bare Ru(0001) surface, F atom (bonded to 3 Ru of the surface; one of 2 alike) of reacted F2 (split into 2 × F (on Ru)), adsorbed at a surface density of 0.99 × 10¹⁴ per cm²; r2SCAN ΔSCF on r2SCAN+rVV10 geometries (remark: its lab check passed, but had no case like this; other products may be lower); core-level F 1s binding energy (from the Fermi level, calibrated to one measured line) 683.15 eV
hydroxylated (-111) surface of monoclinic HfO2 with 2.3 terminal and 2.3 bridging OH groups per nm², F atom (bonded to Hf of the surface; accepting an H bond from O) of reacted HF (split into F (on Hf) and H (on O)), adsorbed at a surface density of 0.76 × 10¹⁴ per cm²; HSE06 ΔSCF on r2SCAN+rVV10 geometries (remark: its lab check passed, but had no case like this; other products may be lower); core-level F 1s binding energy (from the vacuum level of the adsorbate-free surface, calibrated to one measured line) 689.39 eV
Ir(111)-(2×2)-O (θ = 1/4, fcc sites), F atom (in C2F3O2; bonded to C; one of 3 alike) of reacted CF3COOH (split into C2F3O2 (on Ir) and H (on O)), adsorbed at a surface density of 0.98 × 10¹⁴ per cm²; r2SCAN ΔSCF on r2SCAN+rVV10 geometries (remark: its lab check passed, but had no case like this; other products may be lower); core-level F 1s binding energy (from the Fermi level, calibrated to one measured line) 687.56 eV
Si(100)-(2×1) with the dangling bond of every dimer atom saturated by one H, F atom (bonded to Ta; F-Ta 1.87 Å; one of 4 alike) of intact adsorbed TaF5, adsorbed at a surface density of 0.85 × 10¹⁴ per cm²; r2SCAN ΔSCF on r2SCAN+rVV10 geometries (remark: its lab check passed, but had no case like this; less sure, as electrons probably drifted into a level that the hole pulls down); core-level F 1s binding energy (from the vacuum level of the adsorbate-free surface, calibrated to one measured line) 690.60 eV
pristine α-Al2O3(0001), F atom (in F5Mo; bonded to Mo; one of 2 alike) of the adsorbed product of the step MoF6 → MoF5* + F*, adsorbed at a surface density of 0.73 × 10¹⁴ per cm²; PBEsol ΔSCF on r2SCAN+rVV10 geometries (remark: its lab check passed, but had no case like this; the product may have lower forms; less sure, as electrons probably drifted into a level that the hole pulls down); core-level F 1s binding energy (from the vacuum level of the adsorbate-free surface, calibrated to one measured line) 689.63 eV
bare NiAl (110) substrate, F atom (bonded to Si; one of 2 alike) of intact adsorbed SiF2, adsorbed at a surface density of 1.08 × 10¹⁴ per cm²; RPBE ΔSCF on r2SCAN+rVV10 geometries (remark: its lab check passed, but had no case like this); core-level F 1s binding energy (from the Fermi level, calibrated to one measured line) 685.44 eV
bare Cu(111) surface, F atom (bonded to 3 Cu of the surface) of reacted FNO (split into F (on Cu) and NO (on Cu)), adsorbed at a surface density of 1.14 × 10¹⁴ per cm²; r2SCAN ΔSCF on r2SCAN+rVV10 geometries (remark: its lab check passed, but had no case like this; other products may be lower); core-level F 1s binding energy (from the Fermi level, calibrated to one measured line) 683.08 eV
SiO2 on (11-20) 4H-SiC, added F atom (bonded to 1 Si at 1.60 Å; 0.4 Å into the amorphous SiO2 from the interface) at a Si dangling bond (backed by three C) with added F (charge 0; 0.2 Å into the 4H-SiC from the interface) in a stack; PBEsol ΔSCF on HSE06 geometries (remark: atoms' shifts narrowly missed their lab check; one small model of the interface); core-level F 1s binding energy (from the valence band maximum of 4H-SiC, calibrated to one measured line) 684.95 eV
gaseous xenon difluoride (XeF2), F atom (bonded to Xe; one of 2 alike), in the isolated-molecule limit; RPBE ΔSCF on r2SCAN+rVV10 geometries (remark: its lab check passed, but lacked some of these elements); core-level F 1s binding energy (from the vacuum level, calibrated to one measured line) 691.28 eV; core-level F 1s binding-energy shift (relative to F bonded to H in gaseous HF) -3.03 eV
β-Si3N4(0001) with 6.0 F and 6.0 NH per nm², surface F atom (bonded to Si; level with the surface's top heavy atom; one of 9 alike); PBEsol ΔSCF on r2SCAN+rVV10 geometries (remark: its lab check passed, but had no case like this); core-level F 1s binding energy (from the vacuum level, calibrated to one measured line) 691.75 eV
a-HfO2/a-In3GaZn2O8 stack, added F atom (bonded to 1 Zn at 1.99 Å, 1 Hf at 2.17 Å and 1 Ga at 2.17 Å; 0.6 Å into the amorphous In3GaZn2O8 from the interface) at an O vacancy with added F (charge +1; 0.6 Å into the amorphous In3GaZn2O8 from the interface) in a stack; HSE06 ΔSCF (remark: atoms' shifts narrowly missed their lab check; one small model of the interface; includes a wider rearrangement of the stack); core-level F 1s binding energy (from the valence band maximum of amorphous In3GaZn2O8, calibrated to one measured line) 683.29 eV
bare Al(111) surface, F atom (in CF; bonded to C) of reacted CF2 (split into CF (on Al) and F (on Al)), adsorbed at a surface density of 0.91 × 10¹⁴ per cm²; RPBE ΔSCF on r2SCAN+rVV10 geometries (remark: its lab check passed, but had no case like this; other products may be lower); core-level F 1s binding energy (from the Fermi level, calibrated to one measured line) 685.12 eV
AlN(0001), with three F for every four top Al atoms, surface F atom (bonded to Al; level with the adsorbate-free surface's top heavy atom; one of 3 alike) beside intact adsorbed HfCl4, coverage 1.00 per nm²; HSE06 ΔSCF on r2SCAN+rVV10 geometries (remark: its lab check passed, but had no case like this; the slab has an unscreened polarization field; the slab's own field lowers the top's lines by roughly 0.55 eV against the substrate's; a bond of the surface opens); core-level F 1s binding energy (from the vacuum level of the adsorbate-free surface, calibrated to one measured line) 690.11 eV
TMS-functionalized α-cristobalite SiO2(101) with 2.4 O-TMS and 2.4 OH per nm², F atom (in C4F6; bonded to C; F-C 1.38 Å; one of 3 alike) of reacted hexafluorobutadiene (turned into C5H3F6 (with CH3 from the slab, on Si)), adsorbed at a surface density of 0.61 × 10¹⁴ per cm²; r2SCAN ΔSCF on r2SCAN+rVV10 geometries (remark: its lab check passed, but had no case like this; one of several forms of this termination; other products may be lower); core-level F 1s binding energy (from the vacuum level of the adsorbate-free surface, calibrated to one measured line) 691.68 eV
bare NiSi(010), in the setting Pnma, whose b is the shortest axis, F atom (bonded to Si of the surface) of reacted SiMe3F (split into C3H9Si (on Si) and F (on Si)), coverage 0.89 per nm²; RPBE ΔSCF on r2SCAN+rVV10 geometries (remark: its lab check passed, but had no case like this; the thin slab distorts; the surface is metastable, as it has a lower form; other products may be lower); core-level F 1s binding energy (from the Fermi level, calibrated to one measured line) 685.07 eV
H-terminated 4H-SiC(0001) (one H per surface Si), F atom (in HF, which has no bond to the surface; bonded to H; donating an H bond to F) of reacted XeF2 (split into Xe (with no bond to the surface), HF (with H from the slab, with no bond to the surface) and F (on Si)), adsorbed at a surface density of 1.02 × 10¹⁴ per cm²; PBEsol ΔSCF on r2SCAN+rVV10 geometries (remark: its lab check passed, but had no case like this; other products may be lower); core-level F 1s binding energy (from the vacuum level of the adsorbate-free surface, calibrated to one measured line) 691.36 eV